With r²SCAN, we obtain for the Pd-Ag-Zn compound Pd₂AgZn (Fm-3m, no. 225) a lattice parameter a of 6.221 Å. Calculations on RbAg₃CdC₆N₆ (P312, no. 149) with r²SCAN yield a lattice parameter a of 7.086 Å and a c-axis length of 8.276 Å. Calculations on Hf substituting for Ti (14-fold site) in Ti4Ru5Al (P4/mmm) (5% Hf) with r²SCAN yield a lattice parameter a of 3.064 Å, a c-axis length of 15.24 Å, a mean distance between the dopant and its 14 nearest neighbours of 2.857 Å and an atomic volume change ΔΩ/Ω0 of 0.718 %. Calculations on Ni replacing Fe (site 2 of 2) in Fe-Co-Pt compound Fe₂CoPt₃ (P4/mmm, no. 123) (12.5% Ni) with r²SCAN yield a lattice parameter a of 2.708 Å, a c-axis length of 22.34 Å, a mean distance between the dopant and its 12 nearest neighbours of 2.669 Å and an atomic volume change ΔΩ/Ω0 of -0.374 %. Calculations on Cl replacing B in AlB2-type YB₂ (1 in 16) with r²SCAN yield a lattice parameter a of 3.349 Å, a c-axis length of 3.912 Å, a mean distance between the dopant and its 3 nearest neighbours of 2.584 Å and an atomic volume change ΔΩ/Ω0 of 4.338 %. With r²SCAN, we obtain for Zr replacing Nb in sulvanite-type Cu₃NbTe₄ (1 in 4) a lattice parameter a of 5.973 Å, a mean distance between the dopant and its 10 nearest neighbours of 2.891 Å and an atomic volume change ΔΩ/Ω0 of 0.558 %. Calculations on Co replacing Ru (site 4 of 9) in Ru-Ir compound Ru₉Ir₅ (P3m1, no. 156) (11.1% Co) with r²SCAN yield a lattice parameter a of 2.708 Å, a c-axis length of 30.01 Å, a mean distance between the dopant and its 12 nearest neighbours of 2.640 Å and an atomic volume change ΔΩ/Ω0 of -1.036 %. Calculations on Ga replacing Ge in lanthanum copper germanide (LaCu₃Ge₂) (P6₃/mmc, no. 194) (1 in 12) with r²SCAN yield a lattice parameter a of 4.116 Å, a c-axis length of 14.12 Å, a mean distance between the dopant and its 10 nearest neighbours of 2.765 Å and an atomic volume change ΔΩ/Ω0 of 0.063 %. With r²SCAN, we obtain for lead cadmium tin selenide (Pb₂CdSnSe₄) (P2/m, no. 10) a lattice parameter a of 7.348 Å, a unit-cell parameter b of 4.247 Å and a c-axis length of 7.392 Å. Calculations on the Pd-Cu-Sn compound Pd₁₂CuSn₆ (R-3, no. 148) with r²SCAN yield a lattice parameter a of 11.82 Å and a c-axis length of 8.166 Å. Calculations on Pt substituting for Ta (site 3 of 3) in TaSe2 (P-6m2) (6.25% Pt) with r2SCAN+D3(BJ) yield a lattice parameter a of 3.442 Å, a c-axis length of 25.69 Å, a mean distance between the dopant and its 6 nearest neighbours of 2.620 Å and an atomic volume change ΔΩ/Ω0 of -0.332 %. With r²SCAN, we obtain for Ba replacing Ca in CaNi₂P₂O₈ (R-3, no. 148) (1 in 4) a lattice parameter a of 4.750 Å, a c-axis length of 21.96 Å, a mean distance between the dopant and its 12 nearest neighbours of 2.905 Å and an atomic volume change ΔΩ/Ω0 of 3.844 %. Calculations on Ga₄As₃Bi (C2, no. 5) with r²SCAN yield a lattice parameter a of 8.272 Å, a unit-cell parameter b of 11.73 Å and a c-axis length of 4.116 Å. Calculations on Mn replacing Cu in UCuPO (P4/nmm, no. 129) (1 in 8) with GGA-PBEsol yield a lattice parameter a of 3.704 Å, a c-axis length of 8.099 Å, a mean distance between the dopant and its 8 nearest neighbours of 2.453 Å and an atomic volume change ΔΩ/Ω0 of -0.296 %. With GGA-PBEsol, we obtain for silver chromium tantalum sulfide (Ag₂Cr₃TaS₈) (R-3m, no. 166) a lattice parameter a of 7.228 Å and a c-axis length of 17.09 Å. Calculations on the Mg-Zn-Ga compound Mg₁₄ZnGa (P-6m2, no. 187) with r²SCAN yield a lattice parameter a of 6.256 Å and a c-axis length of 10.05 Å.